Simulation summary

## w-AlN, Hf–Ga defect pair (HfAl–GaAl), in its lowest form at each charge
r²SCAN results
remark: not checked against measurements
relaxation volume at charge -1, Fermi level at the top of the valence band: 16.2 Å3
relaxation volume for q = -1, EF at the CBM: 9.5 Å3
change in formation energy per unit tensile biaxial strain in the (001) plane for charge state -1 with the Fermi level at the valence band maximum: -409 meV/%
lowest slope of formation energy vs. tensile strain among defect orientations, uniaxial stress along [100], charge -1, Fermi level at the valence band maximum: -160 meV/%
maximum strain derivative of the defect formation energy over orientations, uniaxial tension along [100], charge state -1, Fermi level at the VBM: -139 meV/%

## 4H-SiC in P63mc, hexagonal, N–Be defect pair (NC–BeSi), in its lowest form at each charge
HSE results
remark: not checked against measurements
relaxation volume in charge state 0: -3.5 Å3
formation energy sensitivity to equibiaxial tensile strain in the (001) plane for the defect with charge 0, ∂E_form/∂ε: 116 meV/%
rate of change of the formation energy with uniaxial-stress tensile strain along [100], q = 0, lowest value over orientations: 20 meV/%
strain sensitivity of the defect formation energy under [100] uniaxial tensile stress, signed maximum over orientations (q = 0): 58 meV/%

## o-HfO2 in Pca21, orthorhombic, Sr–F defect pair (SrHf–FO), in its lowest form at each charge
DD-r2SCAN results
remark: not checked against measurements
relaxation volume at charge -1, Fermi level at the top of the valence band: 13.1 Å3
relaxation volume for q = -1, EF at the CBM: 11.3 Å3
change in formation energy per unit tensile biaxial strain in the (001) plane for charge state -1 with the Fermi level at the valence band maximum: -244 meV/%
formation energy strain slope, uniaxial tension ∥ [100], q = -1, EF − E_VBM = 0: -57 meV/%

## wurtzite GaN in P63mc, hexagonal, vacancy–Ca defect pair (VN–CaGa), in its lowest form at each charge
DD-r2SCAN results
remark: not checked against measurements
relaxation volume at charge +1, Fermi level at the top of the valence band: 10.9 Å3
relaxation volume for q = +1, EF at the CBM: 17.0 Å3
change in formation energy per unit tensile biaxial strain in the (001) plane for charge state +1 with the Fermi level at the valence band maximum: -275 meV/%
lowest slope of formation energy vs. tensile strain among defect orientations, uniaxial stress along [100], charge +1, Fermi level at the valence band maximum: -100 meV/%
maximum strain derivative of the defect formation energy over orientations, uniaxial tension along [100], charge state +1, Fermi level at the VBM: -79 meV/%

## cubic AlOs in Pm-3m, cubic, Al vacancy migration, self-diffusion
r²SCAN results
ΔV_rel (ground state): -0.8 Å3
V_rel (saddle point): 1.1 Å3

## zinc-blende InP, O–Be defect pair (OP–BeIn), in its lowest form at each charge
r²SCAN results
relaxation volume at charge +2, Fermi level at the top of the valence band: 15.6 Å3
relaxation volume for q = +2, EF at the CBM: 42.9 Å3
lowest (most negative or least positive) strain derivative of the formation energy among defect orientations, (001) biaxial tension, charge state +2, Fermi level at the valence band maximum: -87 meV/%
upper bound over defect orientations of the formation energy change per unit tensile biaxial strain in the (001) plane, charge +2, Fermi level at VBM: -6 meV/%
lowest slope of formation energy vs. tensile strain among defect orientations, uniaxial stress along [110], charge +2, Fermi level at the valence band maximum: -56 meV/%
maximum strain derivative of the defect formation energy over orientations, uniaxial tension along [110], charge state +2, Fermi level at the VBM: 11 meV/%

## hexagonal VSi2 in P6222, hexagonal, bound F–vacancy pair, with the vacancy on the V site,, F next to 3 Si
r²SCAN results
remark: rough, from a coarse k-mesh
relaxation volume: 4.6 Å3

## diamond-cubic Ge in Fd-3m, cubic, As–As defect pair (AsGe–AsGe), in its lowest form at each charge
DD-r2SCAN results
remark: the pair may not be bound
relaxation volume at charge +1, Fermi level at the top of the valence band: 8.1 Å3
relaxation volume for q = +1, EF at the CBM: 15.9 Å3
change in formation energy per unit tensile biaxial strain in the (001) plane for charge state +1 with the Fermi level at the valence band maximum: -49 meV/%
lowest slope of formation energy vs. tensile strain among defect orientations, uniaxial stress along [110], charge +1, Fermi level at the valence band maximum: -54 meV/%
maximum strain derivative of the defect formation energy over orientations, uniaxial tension along [110], charge state +1, Fermi level at the VBM: 6 meV/%

## c-Si, Pt–B defect pair (PtSi–BSi), in its lowest form at each charge
DD-r2SCAN results
relaxation volume in charge state 0: -20.2 Å3
formation energy sensitivity to equibiaxial tensile strain in the (001) plane for the defect with charge 0, ∂E_form/∂ε: 158 meV/%
rate of change of the formation energy with uniaxial-stress tensile strain along [110], q = 0, lowest value over orientations: 47 meV/%
strain sensitivity of the defect formation energy under [110] uniaxial tensile stress, signed maximum over orientations (q = 0): 101 meV/%

## wurtzite ZnO in P63mc, interstitial Pd, in the lowest form on its migration path
r²SCAN results
remark: a rival form or path lies close; not checked against measurements
relaxation volume in charge state 0: 18.5 Å3

## sphalerite (ZnS), vacancy–Na defect pair (VZn–NaZn), in its lowest form at each charge
r²SCAN results
remark: the pair may not be bound; not checked against measurements
relaxation volume at charge -3, Fermi level at the top of the valence band: 4.4 Å3
relaxation volume for q = -3, EF at the CBM: -23.7 Å3
lowest (most negative or least positive) strain derivative of the formation energy among defect orientations, (001) biaxial tension, charge state -3, Fermi level at the valence band maximum: -24 meV/%
upper bound over defect orientations of the formation energy change per unit tensile biaxial strain in the (001) plane, charge -3, Fermi level at VBM: -4 meV/%
lowest slope of formation energy vs. tensile strain among defect orientations, uniaxial stress along [110], charge -3, Fermi level at the valence band maximum: -17 meV/%
maximum strain derivative of the defect formation energy over orientations, uniaxial tension along [110], charge state -3, Fermi level at the VBM: 2 meV/%

## zinc-blende SiGe, Fe-on-Si substitution (FeSi), an ordered alloy, in its lowest form at each charge
HSE results
remark: the spin is unsure; not checked against measurements
relaxation volume in charge state 0: 3.4 Å3
formation energy sensitivity to equibiaxial tensile strain in the (001) plane for the defect with charge 0, ∂E_form/∂ε: -24 meV/%
rate of change of the formation energy with uniaxial-stress tensile strain along [110], q = 0, lowest value over orientations: -38 meV/%
strain sensitivity of the defect formation energy under [110] uniaxial tensile stress, signed maximum over orientations (q = 0): 15 meV/%

## alpha-quartz SiO2 in P3221, trigonal, N–Al defect pair (NO–AlSi), in its lowest form at each charge
HSE results
remark: depends on the cell's size; not checked against measurements
relaxation volume at charge +1, Fermi level at the top of the valence band: -10.6 Å3
relaxation volume for q = +1, EF at the CBM: 6.2 Å3

## fcc Ag, Ga–vacancy pair (VAg–GaAg), in the lowest form on its migration path
RPBE results
remark: the same calculation in PBEsol missed its lab check
relaxation volume: -6.6 Å3

## YSi in Cmcm, interstitial N next to a vacancy of Y, in a hole beside the vacant site
r²SCAN results
remark: probably only metastable against splitting into two defects
defect relaxation volume (192-site supercell): -1.3 Å3
nearest defect atom–Si distance: 1.91 angstrom
offset of the N atom from the centre of the vacant lattice site: 2.21 angstrom
Bader charge on the N point-defect atom: -2.09 e

## β-Ga2O3, Zn–N defect pair (ZnGa–NO), in its lowest form at each charge
HSE results
remark: not checked against measurements
relaxation volume in charge state 0: 5.9 Å3
formation energy sensitivity to equibiaxial tensile strain in the (001) plane for the defect with charge 0, ∂E_form/∂ε: -218 meV/%
dE_f/dε (uniaxial stress ∥ [100], tensile ε > 0, q = 0): -113 meV/%

## cubic BAs in F-43m, Si on B's site next to Si on B's site, in its lowest form at each charge
DD-r2SCAN results
remark: the pair may not be bound; not checked against measurements
relaxation volume at charge +2, Fermi level at the top of the valence band: 28.4 Å3
relaxation volume for q = +2, EF at the CBM: 26.3 Å3
lowest (most negative or least positive) strain derivative of the formation energy among defect orientations, (001) biaxial tension, charge state +2, Fermi level at the valence band maximum: -399 meV/%
upper bound over defect orientations of the formation energy change per unit tensile biaxial strain in the (001) plane, charge +2, Fermi level at VBM: -387 meV/%
lowest slope of formation energy vs. tensile strain among defect orientations, uniaxial stress along [110], charge +2, Fermi level at the valence band maximum: -199 meV/%
maximum strain derivative of the defect formation energy over orientations, uniaxial tension along [110], charge state +2, Fermi level at the VBM: -182 meV/%

## cubic TiRu in Pm-3m, cubic, Cl at a vacancy trap on the Ti sublattice, Cl next to 8 Ru and 5 Ti
r²SCAN results
remark: rough, from a coarse k-mesh
relaxation volume: 2.1 Å3

## zinc-blende GaAs in F-43m, Fe on Ga's site, in its lowest form at each charge
DD-r2SCAN results
relaxation volume at charge -1, Fermi level at the top of the valence band: 0.0 Å3
relaxation volume for q = -1, EF at the CBM: -18.1 Å3
change in formation energy per unit tensile biaxial strain in the (001) plane for charge state -1 with the Fermi level at the valence band maximum: 0 meV/%
formation energy strain slope, uniaxial tension ∥ [110], q = -1, EF − E_VBM = 0: 0 meV/%

## tetragonal GeO2, Fe in an interstitial position (Fe_i), in the lowest form on its migration path
GGA-PBEsol results
remark: not checked against measurements
relaxation volume at charge +2, Fermi level at the top of the valence band: 13.7 Å3
relaxation volume for q = +2, EF at the CBM: 30.2 Å3

## HfZrO4 in Pc, Mg on Hf's site next to Y on Hf's site, an ordered alloy, in its lowest form at each charge
r²SCAN results
remark: not checked against measurements
relaxation volume at charge -1, Fermi level at the top of the valence band: 7.4 Å3
relaxation volume for q = -1, EF at the CBM: 5.3 Å3
change in formation energy per unit tensile biaxial strain in the (001) plane for charge state -1 with the Fermi level at the valence band maximum: -44 meV/%
formation energy strain slope, uniaxial tension ∥ [100], q = -1, EF − E_VBM = 0: 74 meV/%

## α-Al2O3, vanadium-on-Al substitution, in its lowest form at each charge
r²SCAN results
remark: not checked against measurements
relaxation volume at charge -1, Fermi level at the top of the valence band: 7.1 Å3
relaxation volume for q = -1, EF at the CBM: -0.8 Å3

## monoclinic ZrO2 in P21/c, N on O's site next to Si on Zr's site, in its lowest form at each charge
r²SCAN results
remark: not checked against measurements
relaxation volume at charge +2, Fermi level at the top of the valence band: 1.4 Å3
relaxation volume for q = +2, EF at the CBM: 1.7 Å3

## HfSi2 in Cmcm, interstitial N next to a vacancy of Si, vacancy on the 4c Si site whose nearest neighbor is Si at 2.39 Å
r²SCAN results
defect relaxation volume (216-site supercell): 4.7 Å3
nearest defect atom–Si distance: 1.75 angstrom
offset of the N atom from the centre of the vacant lattice site: 1.99 angstrom
Bader charge on the N point-defect atom: -1.99 e

## rhombohedral LaAlO3 in R-3c, Hf on Al's site next to Sr on La's site, in its lowest form at each charge
DD-r2SCAN results
remark: rough, as the host's stress is far from linear; not checked against measurements
relaxation volume at charge +1, Fermi level at the top of the valence band: 16.6 Å3
relaxation volume for q = +1, EF at the CBM: 15.2 Å3

## cubic diamond (C), Be–As defect pair (BeC–AsC), in its lowest form at each charge
DD-r2SCAN results
relaxation volume at charge -1, Fermi level at the top of the valence band: 13.9 Å3
relaxation volume for q = -1, EF at the CBM: 13.0 Å3
change in formation energy per unit tensile biaxial strain in the (001) plane for charge state -1 with the Fermi level at the valence band maximum: -726 meV/%
lowest slope of formation energy vs. tensile strain among defect orientations, uniaxial stress along [110], charge -1, Fermi level at the valence band maximum: -379 meV/%
maximum strain derivative of the defect formation energy over orientations, uniaxial tension along [110], charge state -1, Fermi level at the VBM: -339 meV/%

## beta-Si3N4 in P63/m, hexagonal, Ti–B defect pair (TiSi–BSi), in its lowest form at each charge
HSE results
remark: not checked against measurements
relaxation volume at charge -1, Fermi level at the top of the valence band: -0.5 Å3
relaxation volume for q = -1, EF at the CBM: -2.7 Å3
change in formation energy per unit tensile biaxial strain in the (001) plane for charge state -1 with the Fermi level at the valence band maximum: 57 meV/%
lowest slope of formation energy vs. tensile strain among defect orientations, uniaxial stress along [100], charge -1, Fermi level at the valence band maximum: -28 meV/%
maximum strain derivative of the defect formation energy over orientations, uniaxial tension along [100], charge state -1, Fermi level at the VBM: 39 meV/%

## hexagonal TaN in P-62m, hexagonal, B diffusing interstitially, at rest B takes a site of N and pushes that atom out, at the highest saddle for diffusion in three dimensions, B next to 1 N, host N displaced off the lattice sites
r²SCAN results
remark: rough, from a coarse k-mesh
relaxation volume: 11.4 Å3

## CuAu-I ordered InGaAs2 in P-4m2, Sb on Ga's site, an ordered alloy, in its lowest form at each charge
DD-r2SCAN results
remark: not checked against measurements
relaxation volume at charge +2, Fermi level at the top of the valence band: 18.6 Å3
relaxation volume for q = +2, EF at the CBM: 50.5 Å3
change in formation energy per unit tensile biaxial strain in the (001) plane for charge state +2 with the Fermi level at the valence band maximum: -146 meV/%
uniaxial-stress strain coefficient of the formation energy along [100], indexed in the tetragonal cell, tensile strain positive, q = +2, Fermi energy at the valence-band edge: -72 meV/%

## cubic MgO in Fm-3m, cubic, Li–B defect pair (LiMg–BMg), in its lowest form at each charge
DD-r2SCAN results
remark: not checked against measurements
relaxation volume at charge -1, Fermi level at the top of the valence band: 0.9 Å3
relaxation volume for q = -1, EF at the CBM: -9.4 Å3

## zinc-blende BN, S–O defect pair (SN–ON), in its lowest form at each charge
r²SCAN results
remark: the pair may not be bound; not checked against measurements
relaxation volume at charge +2, Fermi level at the top of the valence band: 10.4 Å3
relaxation volume for q = +2, EF at the CBM: 11.5 Å3
lowest (most negative or least positive) strain derivative of the formation energy among defect orientations, (001) biaxial tension, charge state +2, Fermi level at the valence band maximum: -405 meV/%
upper bound over defect orientations of the formation energy change per unit tensile biaxial strain in the (001) plane, charge +2, Fermi level at VBM: -394 meV/%
lowest slope of formation energy vs. tensile strain among defect orientations, uniaxial stress along [110], charge +2, Fermi level at the valence band maximum: -212 meV/%
maximum strain derivative of the defect formation energy over orientations, uniaxial tension along [110], charge state +2, Fermi level at the VBM: -184 meV/%

## bixbyite Y2O3, Hf–F defect pair (HfY–FO), in its lowest form at each charge
DD-r2SCAN results
remark: not checked against measurements
relaxation volume in charge state 0: -2.7 Å3
minimum dE_f/dε over defect orientations for biaxial tensile strain in the (001) plane, charge state 0: 3 meV/%
upper bound over defect orientations of the formation energy change per unit tensile biaxial strain in the (001) plane, defect charge 0: 40 meV/%
rate of change of the formation energy with uniaxial-stress tensile strain along [110], q = 0, lowest value over orientations: -2 meV/%
strain sensitivity of the defect formation energy under [110] uniaxial tensile stress, signed maximum over orientations (q = 0): 34 meV/%